DFT results

Q: What does r2SCAN+D3(BJ)-ATM give for TiMoSi4 (space group C2/m)?
A: The density of states within about 0.2 eV of the Fermi energy is 0.302 states/eV per atom.

Task: estimate the MS2 result for BaSrCuAg (space group #216).
Answer: density of states within about 0.2 eV of the Fermi energy 0.767 states/eV per atom and mean carrier speed at the Fermi energy 4.815 10⁵ m/s

Task: estimate the r2SCAN+rVV10 result for LiCu6Ge (space group #187) (on the lattice of PdCu6Ge).
Answer: density of states within about 0.2 eV of the Fermi energy 0.273 states/eV per atom

Task: estimate the WC result for Y4AuZn (space group #123).
Answer: density of states within about 0.2 eV of the Fermi energy 1.510 states/eV per atom

Q: What does DFT-r2SCAN give for NiPdIn4 (space group #123)?
A: The density of states within about 0.2 eV of the Fermi energy is 0.433 states/eV per atom.

Task: estimate the DFT-PBEsol result for Ti2MoB6 (space group P6/mmm).
Answer: density of states within about 0.2 eV of the Fermi energy 0.332 states/eV per atom, VRH shear modulus G 244.5 GPa, E_Hill 571.4 GPa, elastic stiffness c11 659.0 GPa, elastic stiffness c12 106.0 GPa and elastic stiffness c13 151.0 GPa

Task: estimate the DFT-r2SCAN result for SrRh4P3 (space group #123).
Answer: density of states within about 0.2 eV of the Fermi energy 0.321 states/eV per atom

Task: estimate the SCAN result for Li2RhSb (space group #216).
Answer: density of states within about 0.2 eV of the Fermi energy 0.433 states/eV per atom and mean carrier speed at the Fermi energy 7.245 10⁵ m/s

Task: estimate the r2SCAN+D3(BJ) result for tantalum tetrafluoride (space group #139) (-1% biaxial strain in the (001) plane).
Answer: density of states within about 0.2 eV of the Fermi energy 0.449 states/eV per atom, strain energy 3.108 meV per atom and average in-plane stress (σxx + σyy)/2 (tensile > 0) -3.661 GPa

Task: estimate the DFT (LDA) result for VTiSiC3 (space group #156) (at 1.5 GPa).
Answer: density of states within about 0.2 eV of the Fermi energy 0.439 states/eV per atom

Task: estimate the OFR2 result for LiAg3 (space group Pm-3m) (on the lattice of PtAg3) (remark: doubtful).
Answer: density of states within about 0.2 eV of the Fermi energy 0.334 states/eV per atom and mean carrier speed at the Fermi energy 9.510 10⁵ m/s

Task: estimate the r2SCAN+rVV10 result for Ca3CoO6 (space group #12).
Answer: density of states within about 0.2 eV of the Fermi energy 0.509 states/eV per atom, spin polarization ratio near the Fermi energy -99.98 % and maximum atom-resolved spin moment 1.702 μ_B